Computed values

SrPd3AgIn (P-6m2) was studied in r2SCAN meta-GGA, where its average partial charge on strontium by Bader partitioning equals 1.43 e, its average partial charge on palladium by Bader partitioning equals -0.54 e, its average partial charge on silver by Bader partitioning equals -0.21 e and its average partial charge on indium by Bader partitioning equals 0.41 e. Within r2SCAN+rVV10, tetragonal H10O8S (P-42_1c) is found to have an average partial charge on hydrogen by Bader partitioning of 0.66 e, an average partial charge on sulfur by Bader partitioning of 4.08 e and an average partial charge on oxygen by Bader partitioning of -1.34 e. Within r2SCAN+U, magnesiochromite (Cr2MgO4) is found to have an average partial charge on magnesium by Bader partitioning of 1.75 e, an average partial charge on chromium by Bader partitioning of 1.85 e and an average partial charge on oxygen by Bader partitioning of -1.36 e. Within r2SCAN+rVV10, monoclinic C5H4ClNO3S (P2_1/c) is found to have an average partial charge on carbon by Bader partitioning of 0.23 e, an average partial charge on hydrogen by Bader partitioning of 0.27 e, an average partial charge on oxygen by Bader partitioning of -1.40 e, an average partial charge on nitrogen by Bader partitioning of -1.36 e, an average partial charge on sulfur by Bader partitioning of 3.50 e and an average partial charge on chlorine by Bader partitioning of -0.15 e. Within r2SCAN+rVV10, triclinic C7H5BrClNO2 (P1) is found to have an average partial charge on carbon by Bader partitioning of 0.48 e, an average partial charge on hydrogen by Bader partitioning of 0.10 e, an average partial charge on oxygen by Bader partitioning of -1.18 e, an average partial charge on nitrogen by Bader partitioning of -1.27 e, an average partial charge on bromine by Bader partitioning of -0.03 e and an average partial charge on chlorine by Bader partitioning of -0.20 e. Within r2SCAN meta-GGA, Sr2ScPt4Al3 (P-4m2) is found to have an average partial charge on strontium by Bader partitioning of 1.40 e, an average partial charge on scandium by Bader partitioning of 1.55 e, an average partial charge on platinum by Bader partitioning of -2.37 e and an average partial charge on aluminum by Bader partitioning of 1.71 e. orthorhombic HfAg2K2S4 (C222) was studied in r2SCAN+rVV10, where its average partial charge on potassium by Bader partitioning equals 0.85 e, its average partial charge on silver by Bader partitioning equals 0.27 e, its average partial charge on hafnium by Bader partitioning equals 2.00 e and its average partial charge on sulfur by Bader partitioning equals -1.06 e. monoclinic Bi2AgBa6I3 (C2/m) was studied in r2SCAN+rVV10, where its average partial charge on barium by Bader partitioning equals 1.29 e, its average partial charge on silver by Bader partitioning equals -1.46 e, its average partial charge on bismuth by Bader partitioning equals -1.82 e and its average partial charge on iodine by Bader partitioning equals -0.88 e. Within r2SCAN+U+rVV10, cubic VCs6Cl8 (Fm-3m) is found to have an average partial charge on cesium by Bader partitioning of 0.86 e, an average partial charge on vanadium by Bader partitioning of 1.46 e and an average partial charge on chlorine by Bader partitioning of -0.83 e. CaRhBN (P4/nmm) was studied in r2SCAN meta-GGA, where its average partial charge on calcium by Bader partitioning equals 1.51 e, its average partial charge on rhodium by Bader partitioning equals -0.38 e, its average partial charge on boron by Bader partitioning equals 0.97 e and its average partial charge on nitrogen by Bader partitioning equals -2.10 e. rhombohedral MoU3Cs2O12 (R-3m) was studied in r2SCAN+U, where its average partial charge on cesium by Bader partitioning equals 0.92 e, its average partial charge on uranium by Bader partitioning equals 3.05 e, its average partial charge on molybdenum by Bader partitioning equals 2.50 e and its average partial charge on oxygen by Bader partitioning equals -1.12 e. triclinic Os2Sm3O10 (P-1) was studied in r2SCAN meta-GGA, where its average partial charge on samarium by Bader partitioning equals 2.27 e, its average partial charge on osmium by Bader partitioning equals 2.32 e and its average partial charge on oxygen by Bader partitioning equals -1.14 e. Within r2SCAN+rVV10, rhombohedral HgSr2I4 (R-3m) is found to have an average partial charge on strontium by Bader partitioning of 1.54 e, an average partial charge on mercury by Bader partitioning of -0.02 e and an average partial charge on iodine by Bader partitioning of -0.76 e. Within r2SCAN meta-GGA, hexagonal In3PtPdTi3 (P-6) is found to have an average partial charge on titanium by Bader partitioning of 1.32 e, an average partial charge on palladium by Bader partitioning of -1.36 e, an average partial charge on platinum by Bader partitioning of -1.71 e and an average partial charge on indium by Bader partitioning of -0.30 e. Within r2SCAN meta-GGA, Ta8VC4S8 (R-3m) is found to have an average partial charge on tantalum by Bader partitioning of 1.89 e, an average partial charge on vanadium by Bader partitioning of 1.37 e, an average partial charge on carbon by Bader partitioning of -2.05 e and an average partial charge on sulfur by Bader partitioning of -1.04 e. Within r2SCAN meta-GGA, orthorhombic AlCo2Tm2 (Immm) is found to have an average partial charge on thulium by Bader partitioning of 1.38 e, an average partial charge on cobalt by Bader partitioning of -1.61 e and an average partial charge on aluminum by Bader partitioning of 0.45 e. CaCu2SnS4 (I-42m) was studied in r2SCAN meta-GGA, where its average partial charge on calcium by Bader partitioning equals 1.53 e, its average partial charge on copper by Bader partitioning equals 0.52 e, its average partial charge on tin by Bader partitioning equals 1.53 e and its average partial charge on sulfur by Bader partitioning equals -1.03 e. monoclinic Nb5AmK4O15 (C2/m) was studied in r2SCAN meta-GGA, where its average partial charge on potassium by Bader partitioning equals 0.84 e, its average partial charge on americium by Bader partitioning equals 1.82 e, its average partial charge on niobium by Bader partitioning equals 2.78 e and its average partial charge on oxygen by Bader partitioning equals -1.27 e. monoclinic NpInSr2S6 (P2_1/c) was studied in r2SCAN+rVV10, where its average partial charge on strontium by Bader partitioning equals 1.56 e, its average partial charge on indium by Bader partitioning equals 1.45 e, its average partial charge on neptunium by Bader partitioning equals 2.02 e and its average partial charge on sulfur by Bader partitioning equals -1.10 e. Within r2SCAN meta-GGA, HfBeSi (P63/mmc) is found to have an average partial charge on hafnium by Bader partitioning of 1.52 e, an average partial charge on beryllium by Bader partitioning of 1.25 e and an average partial charge on silicon by Bader partitioning of -2.78 e. monoclinic Al2CaSr2P4 (C2/m) was studied in r2SCAN meta-GGA, where its average partial charge on strontium by Bader partitioning equals 1.46 e, its average partial charge on calcium by Bader partitioning equals 1.42 e, its average partial charge on aluminum by Bader partitioning equals 2.12 e and its average partial charge on phosphorus by Bader partitioning equals -2.14 e. Within r2SCAN+rVV10, monoclinic InLiKCl3 (P2_1/m) is found to have an average partial charge on potassium by Bader partitioning of 0.85 e, an average partial charge on lithium by Bader partitioning of 0.90 e, an average partial charge on indium by Bader partitioning of 0.75 e and an average partial charge on chlorine by Bader partitioning of -0.83 e. Within r2SCAN meta-GGA, Mg5In4Sn2 (Pbam) is found to have an average partial charge on magnesium by Bader partitioning of 1.46 e, an average partial charge on indium by Bader partitioning of -1.09 e and an average partial charge on tin by Bader partitioning of -1.47 e. La2Pt3Ga4Sn (P-4m2) was studied in r2SCAN meta-GGA, where its average partial charge on lanthanum by Bader partitioning equals 1.62 e, its average partial charge on platinum by Bader partitioning equals -1.44 e, its average partial charge on gallium by Bader partitioning equals 0.27 e and its average partial charge on tin by Bader partitioning equals -0.01 e. Within r2SCAN+rVV10, In4SiS4 (Cc) is found to have an average partial charge on indium by Bader partitioning of 0.60 e, an average partial charge on silicon by Bader partitioning of 2.68 e and an average partial charge on sulfur by Bader partitioning of -1.27 e. monoclinic Al3Ga4 (C2/m) was studied in r2SCAN meta-GGA, where its average partial charge on gallium by Bader partitioning equals -0.46 e and its average partial charge on aluminum by Bader partitioning equals 0.61 e. tetragonal Ni14MnGe (P4/mmm) was studied in r2SCAN meta-GGA, where its average partial charge on manganese by Bader partitioning equals 0.68 e, its average partial charge on nickel by Bader partitioning equals -0.06 e and its average partial charge on germanium by Bader partitioning equals 0.17 e. Within r2SCAN+U, trigonal Np2CeBa3O9 (P-3m1) is found to have an average partial charge on barium by Bader partitioning of 1.60 e, an average partial charge on cerium by Bader partitioning of 2.34 e, an average partial charge on neptunium by Bader partitioning of 2.46 e and an average partial charge on oxygen by Bader partitioning of -1.34 e. CaLaCo2Ge4 (Amm2) was studied in r2SCAN meta-GGA, where its average partial charge on calcium by Bader partitioning equals 1.40 e, its average partial charge on lanthanum by Bader partitioning equals 1.50 e, its average partial charge on cobalt by Bader partitioning equals -0.41 e and its average partial charge on germanium by Bader partitioning equals -0.52 e. Within r2SCAN meta-GGA, monoclinic FeZrHf (C2/m) is found to have an average partial charge on hafnium by Bader partitioning of 0.94 e, an average partial charge on zirconium by Bader partitioning of 0.74 e and an average partial charge on iron by Bader partitioning of -1.67 e. monoclinic PtBiSr2O6 (C2/m) was studied in r2SCAN meta-GGA, where its average partial charge on strontium by Bader partitioning equals 1.63 e, its average partial charge on bismuth by Bader partitioning equals 2.48 e, its average partial charge on platinum by Bader partitioning equals 1.16 e and its average partial charge on oxygen by Bader partitioning equals -1.15 e. Within r2SCAN meta-GGA, monoclinic SnHgAg2F8 (P2/m) is found to have an average partial charge on silver by Bader partitioning of 0.84 e, an average partial charge on mercury by Bader partitioning of 1.29 e, an average partial charge on tin by Bader partitioning of 2.82 e and an average partial charge on fluorine by Bader partitioning of -0.72 e.